formula & space group & case & functional & remark & ω$_{max}$(Γ) [cm-1] \\
\hline
ordered Sc$_{0.5}$In$_{0.5}$N & R3m & +1.5% uniaxial deformation along [0001], cell otherwise fixed & PBEsol & without LO-TO splitting & 573 \\